Computed values

Within r²SCAN shifted to the HSE06 gap, rhombohedral Na$_5$HF$_4$ [R-3m] is found to have a long-wavelength refractive index of 1.40, an ion-clamped dielectric constant of 1.96, a refractive index at 589 nm of 1.41, a static electronic birefringence of 0.013, a Δn(589 nm) of 0.016 and an Abbe coefficient of 45. Within r²SCAN+rVV10 shifted to the HSE06 gap, trigonal KGaZrBr$_6$ [P-31c] is found to have a long-wavelength refractive index of 2.04, an ion-clamped dielectric constant of 4.16, a refractive index at 589 nm of 2.23, a static electronic birefringence of 0.168, a Δn(589 nm) of 0.323 and an Abbe coefficient of 4.5.